| Crystal | System | Theory | Remark | Result |
|---|---|---|---|---|
| surface reaction CH₂CN* → CHCN* + H* over η2-CuAl(001) (Al/Cu termination, b < c < a setting) | - | r²SCAN+rVV10//rev-vdW-DF2 | not checked against measurements | reaction energy for separately adsorbed reactants and products 0.48 eV |
| CCCC* → CCC* + C* on Al/Co-terminated CoAl(110) | - | r²SCAN+rVV10//rev-vdW-DF2 | not checked against measurements; the energy of spin polarization is rev-vdW-DF2's; the program warned about an electronic state; the slab's lower magnetic state isn't used | reaction energy for separately adsorbed reactants and products -0.10 eV |
| reaction AlH(N(CH3)3)* → AlH* + N(CH3)3* on Al/Cu-terminated θ-CuAl2(101) | - | r²SCAN+rVV10//rev-vdW-DF2 | this method puts whole depositions too far uphill | reaction energy for separately adsorbed reactants and products 0.16 eV |
| the reaction cyclo[C(CH2CH3)(Si)CHCHCHCH]* → (EtCp)* + Si* on Co/Si-terminated CoSi2(110) | - | RPBE//rev-vdW-DF2 | not checked against measurements | reaction energy for separately adsorbed reactants and products 0.22 eV |
| the reaction IrF* → Ir* + F* on Ir(111) precovered with 23.3 B per nm² | 1.03 nm² cell | r²SCAN+rVV10//rev-vdW-DF2 | this method puts whole depositions too far uphill; the surface itself rearranges; the search may have missed a lower arrangement of the layer | reaction energy for separately adsorbed reactants and products -0.92 eV |
| the reaction Ni(tmeda)Cl2* → Ni(CH3N(CH2)CH2CH2N(CH3)CH3)Cl2* + H* on Al/Ni-terminated NiAl(110) | tmeda: tetramethylethylenediamine | r²SCAN+rVV10//rev-vdW-DF2 | this method puts whole depositions too far uphill; may be bound too weakly, as this method favours another spin | reaction energy for separately adsorbed reactants and products -0.24 eV |
| step in which adsorbed WF₆ and adsorbed Al react to give adsorbed WF₅ and adsorbed AlF on W(110) | - | rev-vdW-DF2 | this method puts whole depositions too far uphill; an adsorbed state has a lower form, perhaps behind a barrier | reaction energy for separately adsorbed reactants and products -2.78 eV |
| RuAl(110) at a terrace F density of 1.0 per nm² | etch step *RuF + *F → RuF2(g) (the Ru is an adatom, and takes F from the terrace), cell area 1.00 nm² | RPBE//r²SCAN+rVV10 | not checked against measurements; its electronic state is in doubt; r2SCAN+rVV10's magnetism here may be an artefact | reaction energy with the product kept adsorbed in its lowest-energy geometry found 0.14 eV |
| the reaction Si(CH3)3(N(C(CH3)(NCH3))(CH3))* → Si(CH3)2(N(C(CH3)(NCH3))(CH3))* + CH3* on Ni(111) | - | RPBE//rev-vdW-DF2 | not checked against measurements | reaction energy for separately adsorbed reactants and products -0.79 eV |
| transfer of N(CH₃)₂ from adsorbed Al(N(CH₃)₂)Cl to the Al-terminated Ni₂Al₃(101̄1) surface leaving adsorbed AlCl | - | optB88-vdW//rev-vdW-DF2 | this method puts whole depositions too far uphill | reaction energy for separately adsorbed reactants and products -0.17 eV |
| OH-terminated α-cristobalite SiO₂(101) (4.9 single silanols/nm²) | etch step (*O)3Si(OH) + HF(g) + NH3(g) → (*O)2SiF(OH) + *OH + NH3(g) (HF breaking the Si-O back bond, with NH3 as the proton's relay), cell area 1.63 nm² | r²SCAN+rVV10 | not checked against measurements; the product is barely a minimum | energy change from the separated reactants to the products as adsorbed, desorption not included -0.72 eV |
| amorphous Si2N2O with 1.7 NH2, 3.4 OH and 3.4 NH per nm² | etch step (*NH)2(*O)Si(OH) + HF(g) + H2O(g) → (*NH)2SiF(OH) + *OH + H2O(g) (HF breaking the Si-O back bond, with H2O as the proton's relay), at the Si that starts bonded to O at 1.62, O at 1.66, N at 1.70 and N at 1.73 Å, whose 1.66 Å bond breaks, 1.18 nm² cell | rev-vdW-DF2//r²SCAN+rVV10 | not checked against measurements; its edge-sharing tetrahedra may be unusually reactive; one patch of a glass that a learned potential made; one site of one small amorphous model; the surface is metastable, as it has a lower form | reaction energy from separated reactants to separated products -0.76 eV; energy of reaction from infinitely separated reactants to surface-bound products prior to desorption -1.32 eV; energy required to desorb the volatile reaction product 0.55 eV |
| clean ZnO(101̄0) (wurtzite) | reaction TiCl3* → TiCl2* + Cl* (further dissociation; following TiCl4 → TiCl3* + Cl*; the grafted Ti is bonded to two O of the surface), surface supercell of 1.34 nm² | rev-vdW-DF2//r²SCAN+rVV10 | not checked against measurements | energy of reaction -0.51 eV; reaction energy to the product at the most stable site found -0.97 eV |
| SrTiO₃ (amorphous) | reaction Ti-O + HF → Ti-F + H-O of one molecule with one Ti-O bond, for one 1.78 Å bond taken as typical, with O (coordinated to 1 Ti and 3 Sr, at 99°, 108° and 133° to the bond) displaced from the attacked Ti (4-fold coordinated by O) | rev-vdW-DF2 on r²SCAN+rVV10 geometries | the same calculation in r2SCAN+rVV10 missed its lab check on reaction energies; a learned potential made the glass; other bonds change too; the search is unsure in glasses with a metal; the molecule splits at another bond first; the attacked bond doesn't fully break | ΔE_rxn (vs. free molecule + empty glass, negative = favourable) -1.17 eV |
| decomposition of SiCl₃CH₃* into SiCl₂CH₃* and Cl* over Ni/Si-terminated NiSi(010) (lattice constants ordered b < a < c) | - | r²SCAN+rVV10//rev-vdW-DF2 | not checked against measurements | reaction energy for separately adsorbed reactants and products -1.31 eV |
| surface step HBr_ads → Br_ads + H_ads on D0_23-ZrAl₃(110) (Al-terminated) | - | optB88-vdW//rev-vdW-DF2 | not checked against measurements | reaction energy for separately adsorbed reactants and products -1.94 eV |
| HCOOH(ads) → HCO(ads) + OH(ads) on Mo(110) at an acac precoverage of 2.3 nm⁻² | 1.75 nm² cell, acac: acetylacetonate | RPBE//rev-vdW-DF2 | not checked against measurements; the layer rearranges into a higher form than its reference, and a lower one may exist; the layer rearranges into a lower form than its reference; the layer has a lower arrangement that the search missed | reaction energy for separately adsorbed reactants and products -1.39 eV |
| amorphous La2Si2O7 | reaction Si-O + HBr → Si-Br + H-O of one molecule with one Si-O bond, lowest found in a search over such bonds | PBE0-D3(BJ) on r²SCAN+rVV10 geometries | the same calculation in r2SCAN+rVV10 missed its lab check on reaction energies; a learned potential made the glass; the search is unsure in glasses with a metal | ΔE_rxn (vs. free molecule + empty glass, negative = favourable) -0.61 eV |
| MoCl* → Mo* + Cl* elementary step on the (110) facet of Mo₃Si (Si termination, 5.9 O/nm² precoverage) | A = 1.35 nm² | r²SCAN+rVV10//rev-vdW-DF2 | this method puts whole depositions too far uphill; the layer rearranges into a higher form than its reference, and a lower one may exist | reaction energy for separately adsorbed reactants and products 0.90 eV |
| elementary step SiH₂I₂* → SiHI₂* + H* on the Si-precovered (15.8 per nm²) Si-terminated PtSi(011) surface, axes b < a < c | A = 1.58 nm² | rev-vdW-DF2 | not checked against measurements; the surface itself rearranges; the layer rearranges into a lower form than its reference; an adsorbed state may be short-lived; the search may have missed a lower arrangement of the layer | reaction energy for separately adsorbed reactants and products -1.26 eV |
| the reaction Ti(HN(CH3)2)CpN* → TiCpN* + HN(CH3)2* on N/Ti-terminated TiN(100) | - | rev-vdW-DF2 | this method puts whole depositions too far uphill | reaction energy for separately adsorbed reactants and products 0.10 eV |
| the reaction SiH3Cl* → SiH2Cl* + H* on Si-terminated NiSi2(111) precovered with 9.5 Cl per nm² | 1.15 nm² cell | r²SCAN+rVV10//rev-vdW-DF2 | not checked against measurements; the surface itself rearranges; the layer rearranges into a higher form than its reference, and a lower one may exist | reaction energy for separately adsorbed reactants and products 0.65 eV |
| CH₃Cl(ads) → CH₃(ads) + Cl(ads) on HfN(100) with mixed Hf/N termination | - | rev-vdW-DF2 | not checked against measurements | reaction energy for separately adsorbed reactants and products -2.78 eV |
| GeSe₂ (amorphous) | reaction Se-Se + CH3OH → Se-OCH3 + H-Se of one molecule with one Se-Se bond, arithmetic mean across 3 typical bonds | r²SCAN on r²SCAN+rVV10 geometries | the same calculation in r2SCAN+rVV10 missed its lab check on reaction energies; a learned potential made the glass; at some sites it includes a lasting rearrangement of the glass | ΔE_rxn (vs. free molecule + empty glass, negative = favourable) 1.47 eV |
| the reaction CH3NC(CH3)(O)NCH3* → CH3NC(CH3)O* + CH3N* on Cu(111) | - | optB88-vdW//rev-vdW-DF2 | not checked against measurements | reaction energy for separately adsorbed reactants and products -1.44 eV |
| bare Si(111)-(2×2) with adatoms and rest atoms | etch step Br2(g) → 2 Br (each on 1 Si), with the surface's Si-Si and Si-Si and Si-Si parted, and Si-Si formed (Br2 breaking its Br-Br bond), cell area 1.54 nm² | RPBE//r²SCAN+rVV10 | not checked against measurements | ΔE from the separated reactants to the product -2.38 eV |
| GeSe (amorphous) | reaction Ge-Se + H2O → Ge-OH + H-Se of one molecule with one Ge-Se bond, site selected for a low-lying product state, Ge–Se distance 2.4 Å, first shell of 4 Se for the attacked Ge and 2 Ge for the leaving Se, Ge–Se–Ge = 94° | r²SCAN on r²SCAN+rVV10 geometries | the same calculation in r2SCAN+rVV10 missed its lab check on reaction energies; a learned potential made the glass | ΔE_rxn (vs. free molecule + empty glass, negative = favourable) 0.09 eV |
| Ge(100)-(2×1), with one F on each dimer atom | etch step (*Ge)2GeF2 + H(g) → (*Ge)GeHF2 + *Ge• (H• breaking the Ge-Ge back bond; once the site has reacted with 1 F2), 1.28 nm² cell | r²SCAN+rVV10 | not checked against measurements | reaction energy ΔEr (product relative to isolated reactants) -1.37 eV; reaction energy ΔE at the best site identified (product minus isolated reactants) -1.44 eV |
| elementary step Rh(CO)₂* + * → Rh(CO)* + CO* on Rh(100) | - | optB88-vdW//rev-vdW-DF2 | this method puts whole depositions too far uphill | reaction energy for separately adsorbed reactants and products 0.18 eV |
| reaction Hf(N(CH3)2)3(Cp)* → Hf(cyclo[CCHCHCHCH])(N(CH3)2)3* + H* on Si-terminated HfSi(210) (axes b < c < a) | - | optB88-vdW//rev-vdW-DF2 | this method puts whole depositions too far uphill; an adsorbate's ring lies on the surface, and has nearly left its metal | reaction energy for separately adsorbed reactants and products -1.05 eV |
| dissociation of adsorbed SiF₃ into adsorbed SiF₂ and F on Pt(111) | - | optB88-vdW//rev-vdW-DF2 | not checked against measurements | reaction energy for separately adsorbed reactants and products 1.60 eV |
| bare tetragonal W2N(001), of the β-Mo2N type | etch step *W + *NH2 + HF(g) → *W-F + NH3(g) (HF turning NH2 into NH3; once the site has reacted with 2 HF), cell area 1.46 nm² | r²SCAN+rVV10 | not checked against measurements; other bonds change too; the surface is metastable, as it has a lower form | reaction energy ΔE = E(separated products) − E(separated reactants), best site found 0.13 eV |